| compound | system | theory | remark | result |
|---|---|---|---|---|
| bare Ru(0001) surface | thiophene adsorbed, 1.01 nm² cell, gas at 10 Pa | transition-state theory on rev-vdW-DF2//r²SCAN+rVV10 | this method missed its lab check on desorption | log10 of the equilibrium fractional coverage by the intact molecule at 250 °C, ignoring reactions 0.0 |
| bare W(110) | H2O adsorbed on a full inhibitor layer of ethanol (bound by EtOH → C2H5O* + ½ H2; 6.7 per nm²), 1.48 nm² cell, gas at 10 Pa | transition-state theory on r²SCAN+rVV10 | this method missed its lab check on layers' densities and losses; includes a rearrangement of the surface | log10 of the equilibrium fractional coverage by the intact molecule at 250 °C, ignoring reactions -7.6 |
| native oxide of molybdenum, modeled as amorphous MoO<sub>3</sub> with 4.1 OH per nm² | tetrakis(ethylmethylamido)hafnium adsorbed, 1.46 nm² cell, gas at 10 Pa | transition-state theory on optB88-vdW//r²SCAN+rVV10 | not checked against measurements; an electron probably moves on adsorption; one patch of a glass that a learned potential made | log10 of the equilibrium fractional coverage by the intact molecule at 250 °C, ignoring reactions 0.0 |
| amorphous SiO2 with 4.1 OH per nm² | dicarbonyl(cyclopentadienyl)(ethyl)ruthenium adsorbed on a full inhibitor layer of (dimethylamino)trimethylsilane (bound by SiMe3(NMe2) + H* → SiC3H9* + C2H7N; 2.8 per nm²), 1.45 nm² cell, gas at 10 Pa | transition-state theory on optB88-vdW//r²SCAN+rVV10 | not checked against measurements; one patch of a glass that a learned potential made; the slab has a lower form; with estimated vibrations | log10 of the equilibrium fractional coverage by the intact molecule at 250 °C, ignoring reactions -6.8 |
| Si(100) (2×1) reconstructed surface with every dimer atom capped by one Cl | PCl3 adsorbed, 1.18 nm² cell, gas at 10 Pa | transition-state theory on ωB97M-V//r²SCAN+rVV10 | not checked against measurements | log10 of the equilibrium fractional coverage by the intact molecule at 250 °C, ignoring reactions -9.4 |
| a-Si<sub>3</sub>N<sub>4</sub> with 4.3 NH<sub>2</sub>/nm² and 4.3 NH/nm² | (cyclopentadienyl)tris(dimethylamido)zirconium adsorbed, 1.16 nm² cell, gas at 10 Pa | transition-state theory on HSE06-D3(BJ)//r²SCAN+rVV10 | not checked against measurements; one patch of a glass that a learned potential made; the slab has a lower form | log10 of the equilibrium fractional coverage by the intact molecule at 250 °C, ignoring reactions -4.3 |
| bare Mo(110) surface | MoCl5 adsorbed on a full inhibitor layer of trimethylamine (bound by NMe3 → C3H8N* + ½ H2; 3.3 per nm²), 1.54 nm² cell, gas at 10 Pa | transition-state theory on rev-vdW-DF2//r²SCAN+rVV10 | not checked against measurements; the inhibitors move aside, over an unknown barrier; with estimated vibrations | log10 of the equilibrium fractional coverage by the intact molecule at 400 °C, ignoring reactions 0.0 |
| amorphous Al<sub>2</sub>O<sub>3</sub> with 7.2 OH/nm² | MoO2Cl2 adsorbed on a full inhibitor layer of HCOOH (bound by HCOOH + OH* → CHO2* + H2O; 4.5 per nm²), less one molecule per cell,, 1.11 nm² cell, gas at 10 Pa | transition-state theory on optB88-vdW//r²SCAN+rVV10 | not checked against measurements; one patch of a glass that a learned potential made; the slab has a lower form; with estimated vibrations | log10 of the equilibrium fractional coverage by the intact molecule at 400 °C, ignoring reactions -7.2 |
| bare TiN(100) | tricarbonyl(trimethylenemethane)ruthenium adsorbed on a full inhibitor layer of pyrrole (bound by pyrrole → C4H4N* + ½ H2; 3.9 per nm²), less one molecule per cell,, 1.78 nm² cell, gas at 10 Pa | transition-state theory on rev-vdW-DF2//r²SCAN+rVV10 | not checked against measurements; the inhibitors move aside, over an unknown barrier; with estimated vibrations | log10 of the equilibrium fractional coverage by the intact molecule at 250 °C, ignoring reactions -5.3 |
| hydroxylated (-111) surface of monoclinic ZrO<sub>2</sub>, with 4.5 bridging OH groups per nm² | 3-hexyne adsorbed, 1.33 nm² cell, gas at 10 Pa | transition-state theory on HSE06-D3(BJ)//r²SCAN+rVV10 | not checked against measurements | log10 of the equilibrium fractional coverage by the intact molecule at 250 °C, ignoring reactions -4.5 |
| wurtzite CoO(0001) with 5.7 bridging OH per nm² (a model of native cobalt oxide) | H2O adsorbed on a full inhibitor layer of aniline (bound by aniline + OH* → C6H6N* + H2O; 3.6 per nm²), 1.40 nm² cell, gas at 10 Pa | transition-state theory on rev-vdW-DF2//r²SCAN+rVV10 | r2SCAN+rVV10 missed its lab check on layers' densities and losses; includes a rearrangement of the surface; this method nearly closes the oxide's gap | log10 of the equilibrium fractional coverage by the intact molecule at 250 °C, ignoring reactions -5.6 |
| fully OH-covered 4H-SiC(0001) with one OH on each top Si site | RuO4 adsorbed, 0.98 nm² cell, gas at 10 Pa | transition-state theory on optB88-vdW//r²SCAN+rVV10 | not checked against measurements; an electron probably moves on adsorption; on the hexagonally stacked one of this polytype's two terraces | log10 of the equilibrium fractional coverage by the intact molecule at 250 °C, ignoring reactions -8.1 |